Simulation summary

Cu(SCN)2 (P-1, triclinic)
functional: r²SCAN+rVV10
spin-phonon shift at Γ: 19 cm⁻¹
lowest optical vibration at Γ in either order: 58 cm⁻¹

KMnHTe (P3m1)
functional: r²SCAN+rVV10
spin-phonon shift at Γ: 6 cm⁻¹
lowest optical vibration at Γ in either order: 93 cm⁻¹